Simulation summary

gas-phase reaction [Mg(iPr)2]2 → 2 Mg(iPr)2 / a collision-limit estimate on r²SCAN-D4//PBE0-D3(BJ) (remark: not checked against measurements) / common logarithm of an upper bound on the high-pressure-limit rate constant in s⁻¹ at 200 °C 6.0 / common logarithm of an upper bound on the high-pressure-limit rate constant in s⁻¹ at 300 °C 8.4 / common logarithm of an upper bound on the high-pressure-limit rate constant in s⁻¹ at 400 °C 10.1
gas-phase reaction [GaMe]2 → 2 GaMe / a collision-limit estimate on PBE0-D3(BJ) (remark: not checked against measurements) / common logarithm of an upper bound on the high-pressure-limit rate constant in s⁻¹ at 200 °C 11.7 / common logarithm of an upper bound on the high-pressure-limit rate constant in s⁻¹ at 300 °C 12.5 / common logarithm of an upper bound on the high-pressure-limit rate constant in s⁻¹ at 400 °C 13.0
gas-phase reaction As(iBu)Cl2 → AsCl2 + iBu / a collision-limit estimate on ωB97M(2)//PBE0-D3(BJ) (remark: not checked against measurements) / common logarithm of an upper bound on the high-pressure-limit rate constant in s⁻¹ at 200 °C -9.6 / common logarithm of an upper bound on the high-pressure-limit rate constant in s⁻¹ at 300 °C -4.4 / common logarithm of an upper bound on the high-pressure-limit rate constant in s⁻¹ at 400 °C -0.8
gas-phase reaction MoCpMe(CO)3 → MoCp(CO)3 + Me / a collision-limit estimate on PBE0-D3(BJ) (remark: not checked against measurements) / common logarithm of an upper bound on the high-pressure-limit rate constant in s⁻¹ at 200 °C -1.7 / common logarithm of an upper bound on the high-pressure-limit rate constant in s⁻¹ at 300 °C 1.8 / common logarithm of an upper bound on the high-pressure-limit rate constant in s⁻¹ at 400 °C 4.3
gas-phase reaction SiCpH3 → SiH3 + Cp / a collision-limit estimate on r²SCAN-D4//PBE0-D3(BJ) (remark: not checked against measurements) / common logarithm of an upper bound on the high-pressure-limit rate constant in s⁻¹ at 200 °C -10.9 / common logarithm of an upper bound on the high-pressure-limit rate constant in s⁻¹ at 300 °C -5.8 / common logarithm of an upper bound on the high-pressure-limit rate constant in s⁻¹ at 400 °C -2.1
gas-phase reaction InMe2(NEtMe) → InMe(NEtMe) + Me / a collision-limit estimate on r²SCAN-D4//PBE0-D3(BJ) (remark: not checked against measurements) / common logarithm of an upper bound on the high-pressure-limit rate constant in s⁻¹ at 200 °C -8.4 / common logarithm of an upper bound on the high-pressure-limit rate constant in s⁻¹ at 300 °C -3.8 / common logarithm of an upper bound on the high-pressure-limit rate constant in s⁻¹ at 400 °C -0.5
gas-phase reaction GeH3Me → GeH3 + Me / a collision-limit estimate on PBE0-D3(BJ) (remark: not checked against measurements) / common logarithm of an upper bound on the high-pressure-limit rate constant in s⁻¹ at 200 °C -17.1 / common logarithm of an upper bound on the high-pressure-limit rate constant in s⁻¹ at 300 °C -11.0 / common logarithm of an upper bound on the high-pressure-limit rate constant in s⁻¹ at 400 °C -6.7
the gas-phase reaction [Ca(OtBu)2]2 → 2 Ca(OtBu)2 / a collision-limit estimate on PBE0-D3(BJ) (remark: not checked against measurements) / common logarithm of an upper bound on the high-pressure-limit rate constant in s⁻¹ at 200 °C -6.6 / common logarithm of an upper bound on the high-pressure-limit rate constant in s⁻¹ at 300 °C -1.6 / common logarithm of an upper bound on the high-pressure-limit rate constant in s⁻¹ at 400 °C 1.9
the gas-phase reaction SiCl3(OAc) → SiCl3 + OAc / a collision-limit estimate on ωB97M(2)//PBE0-D3(BJ) (remark: not checked against measurements) / common logarithm of an upper bound on the high-pressure-limit rate constant in s⁻¹ at 200 °C -34.2 / common logarithm of an upper bound on the high-pressure-limit rate constant in s⁻¹ at 300 °C -24.8 / common logarithm of an upper bound on the high-pressure-limit rate constant in s⁻¹ at 400 °C -18.2
gas-phase reaction SiCl2(SMe2) → SiCl2 + Me2S / a collision-limit estimate on ωB97M(2)//PBE0-D3(BJ) (remark: not checked against measurements) / common logarithm of an upper bound on the high-pressure-limit rate constant in s⁻¹ at 200 °C 10.2 / common logarithm of an upper bound on the high-pressure-limit rate constant in s⁻¹ at 300 °C 11.5 / common logarithm of an upper bound on the high-pressure-limit rate constant in s⁻¹ at 400 °C 12.4
gas-phase reaction LaCp2(vinyl) → LaCp2 + vinyl / a collision-limit estimate on ωB97M(2)//PBE0-D3(BJ) (remark: not checked against measurements) / common logarithm of an upper bound on the high-pressure-limit rate constant in s⁻¹ at 200 °C -18.3 / common logarithm of an upper bound on the high-pressure-limit rate constant in s⁻¹ at 300 °C -11.9 / common logarithm of an upper bound on the high-pressure-limit rate constant in s⁻¹ at 400 °C -7.5
the gas-phase reaction Zr(OH)2 → Zr(OH) + OH / a collision-limit estimate on CCSD(T)//PBE0-D3(BJ) (remark: not checked against measurements; a ground state's spin is unsure) / common logarithm of an upper bound on the high-pressure-limit rate constant in s⁻¹ at 200 °C -40.8 / common logarithm of an upper bound on the high-pressure-limit rate constant in s⁻¹ at 300 °C -30.6 / common logarithm of an upper bound on the high-pressure-limit rate constant in s⁻¹ at 400 °C -23.5
gas-phase reaction Ge(thd)2 → Ge(thd) + thd, thd: 2,2,6,6-tetramethyl-3,5-heptanedionato / a collision-limit estimate on r²SCAN-D4//PBE0-D3(BJ) (remark: not checked against measurements) / common logarithm of an upper bound on the high-pressure-limit rate constant in s⁻¹ at 200 °C -16.9 / common logarithm of an upper bound on the high-pressure-limit rate constant in s⁻¹ at 300 °C -10.2 / common logarithm of an upper bound on the high-pressure-limit rate constant in s⁻¹ at 400 °C -5.4
gas-phase reaction RhCp(CO)(PMe3) → RhCp(CO) + PMe3 / a collision-limit estimate on PBE0-D3(BJ) (remark: not checked against measurements; a ground state's spin is unsure) / common logarithm of an upper bound on the high-pressure-limit rate constant in s⁻¹ at 200 °C -9.2 / common logarithm of an upper bound on the high-pressure-limit rate constant in s⁻¹ at 300 °C -4.2 / common logarithm of an upper bound on the high-pressure-limit rate constant in s⁻¹ at 400 °C -0.8
gas-phase reaction CoI3 → CoI2 + I / a collision-limit estimate on ωB97M(2)//PBE0-D3(BJ) (remark: not checked against measurements; a ground state's spin is unsure; spin-orbit coupling is treated only roughly; the program warned about an electronic state) / common logarithm of an upper bound on the high-pressure-limit rate constant in s⁻¹ at 200 °C 6.7 / common logarithm of an upper bound on the high-pressure-limit rate constant in s⁻¹ at 300 °C 8.2 / common logarithm of an upper bound on the high-pressure-limit rate constant in s⁻¹ at 400 °C 9.2
gas-phase reaction Zr(NH2)(NMe2)3 → Zr(NH2)(NMe2)2 + NMe2 / a collision-limit estimate on CCSD(T)//PBE0-D3(BJ) (remark: not checked against measurements) / common logarithm of an upper bound on the high-pressure-limit rate constant in s⁻¹ at 200 °C -21.4 / common logarithm of an upper bound on the high-pressure-limit rate constant in s⁻¹ at 300 °C -14.3 / common logarithm of an upper bound on the high-pressure-limit rate constant in s⁻¹ at 400 °C -9.4